Simulation summary

[PBEsol] PtNi3Ti2Si2 (platinum nickel titanium silicide) [Pm], +2.4% uniaxial strain along [001], other dimensions held: DOS within ~0.2 eV of E_F = 0.458 states/eV per atom, E_strained − E_unstrained = 5.299 meV per atom, uniaxial stress σ (positive in tension) = 5.562 GPa
[LDA (VWN)] monoclinic InSe [C2/m], +3.6% biaxial strain in the (001) plane: calculated band-gap energy = 0.00 eV [measured: unstrained InSe (phase not stated): band gap = 1.2 eV]
[PBE] intermetallic Li2AgSn [Fm-3m]: formation energy per atom = -0.31 eV/atom
[r²SCAN+D3(BJ)] InBi [P4/nmm], +2.4% uniaxial strain along [001]: calculated band-gap energy = 0.00 eV
[PBE] CdZnSSe [R3m]: density = 4.860 g/cm^3, average nearest-neighbor distance = 2.437 Å, cell length a = 4.115 Å, c-axis lattice parameter = 20.19 Å, mean Zn-site bond distance (CN = 4) = 2.468 Å
[LDA] arsenolite (As2O3): calculated band-gap energy = 4.02 eV [measured: band gap = 4.0 eV (senarmontite type)]
[PBEsol] rock-salt RbCl [Fm-3m]: cell length a = 6.544 Å, density = 2.866 g/cm^3, average nearest-neighbor distance = 3.272 Å, minimum first-shell coordination distance d_min of Rb = 3.272 Å, first-shell Rb bond distance (max.) = 3.272 Å [measured: a = 6.58 Å (rock-salt, 298 K), density = 2.8256 g/cm³ (210 K)]
[PBEsol] NiAs-type CrSb [P63/mmc], spins alternating (10-10) planes: net magnetization = 0.00 Bohr magnetons per atom
[PBEsol] LuRu3B2 (lutetium ruthenium boride) [P6/mmm], +1.5% biaxial strain in the (0001) plane: DOS within ~0.2 eV of E_F = 0.624 states/eV per atom, E_strained − E_unstrained = 7.518 meV per atom, ⟨σ_∥⟩ (tension positive) = 6.682 GPa
[PET-MAD-S 1.6 (machine-learned potential)] Al4PAs2Sb [Pmm2], +2.4% uniaxial strain along [100]: mean atomic volume = 24.1 Å3/atom
[PBE+U] quadruple perovskite BiMn7O12 [Cm]: highest spin magnetic moment among all atomic sites = 4.040 μ_B
[vdW-DF-C09] intermetallic AgCuIn4 [I422]: DOS within ~0.2 eV of E_F = 0.390 states/eV per atom, shear modulus (VRH average) = 25.27 GPa, Young's modulus E in the Hill approximation = 67.61 GPa, single-crystal elastic constant C11 = 109.7 GPa, single-crystal elastic constant C12 = 49.86 GPa, single-crystal elastic constant C13 = 46.20 GPa